With rSCAN, we obtain for ordered Zr$_{0.5}$Ti$_{0.5}$O$_2$ [No. 47] (-2.4% uniaxial strain along [010]) (remark: doubtful) a m$_e$* of 0.95 m_e.